[r2SCAN] UBi2O6 (P-3m1) (remark: without LO-TO splitting): highest Γ-point phonon frequency = 635 1/cm
[BLYP] MnTiF6 (P-1), -3% biaxial strain in the (010) plane (remark: doubtful): electron effective mass m* = 3.27 m0
[r2SCAN] Ir3Co4 (R3m), [1-100] axis strained uniaxially by -1%: density of electronic states g(E) within roughly 0.2 eV on either side of the Fermi level = 0.921 states/eV per atom, spin polarization near the Fermi level = -39.21 %, largest atomic spin magnetic moment = 2.019 μB
[PET-OMat-S (machine-learned potential)] Co7Ge (Fm-3m): V/N = 11 Å3/atom
[r2SCAN] Ni7Mg (Fm-3m), +0.5% biaxial strain parallel to (001): density of electronic states g(E) within roughly 0.2 eV on either side of the Fermi level = 0.972 states/eV per atom, spin polarization near the Fermi level = -66.72 %, largest atomic spin magnetic moment = 0.756 μB
[MACE-MPA-0 (machine-learned potential)] Mn2PtNi9 (P4/mmm): lowest zone-center optical phonon frequency (negative if imaginary) = 88.61 1/cm
[r2SCAN] Pt3S3TeSe2 (Cm): density of electronic states g(E) within roughly 0.2 eV on either side of the Fermi level = 0.143 states/eV per atom
[HSE06] InMnVF6 (P312), [11-20] axis strained uniaxially by -3.6%: magnetization M = 0.8 μ_B/atom
[MACE-MPA-0 (machine-learned potential)] BaRh2Sn (R-3m): E_form = -0.5 eV/atom
[PBEsol] Cs3H2F (Cmcm): directionally averaged hole effective mass (harmonic mean) = 0.797 m0, total-energy difference E − E(ordered I4/mmm) = -1.272 meV atom⁻¹
[LDA] Ni2CuSn (Ama2), at 4 GPa: calculated band-gap energy = 0.0 eV
[HSE06] Ti2V3Rh (R-3m), on the lattice of Hf2V3Rh: density of electronic states g(E) within roughly 0.2 eV on either side of the Fermi level = 0.287 states/eV per atom, Hill shear modulus = 66.10 GPa, Young's modulus (Voigt–Reuss–Hill average) = 169.8 GPa, single-crystal elastic constant C11 = 202.4 GPa, single-crystal elastic constant C12 = 81.08 GPa, single-crystal elastic constant C13 = 97.07 GPa